DFT results

TiZnO₂Cl₂ (Pmm2)
functional: PBE+D3(BJ)
remark: doubtful
hole mass (harmonic mean over directions): 1.161 m_e

tetragonal ZrOS (P4/nmm), +3% uniaxial strain along [110], other dimensions held
functional: PBEsol
mean electron effective mass: 0.42 m_e